* bare Rh(111), surface Rh atom (bonded to 2 H and 9 Rh; 0.1 Å above the adsorbate-free surface's top heavy atom; one of 2 alike) beside reacted Si2H6 (split into H2Si2 (on Rh) and 4 × H (on Rh)), coverage 1.01 per nm²: PBEsol ΔSCF on r²SCAN+rVV10 geometries (remark: its lab check passed, but had no case like this; other products may be lower) binding energy of the Rh 3d5/2 photoemission line (zero at the Fermi level, calibrated using one measured line) 306.83 eV, Rh 3d5/2 binding energy shift relative to the substrate peak -0.39 eV